Calculated properties

1. InScCu<sub>2</sub>S<sub>4</sub> [I-42m]: DFT (r2SCAN) cell volume per atom 21.0 Å3/atom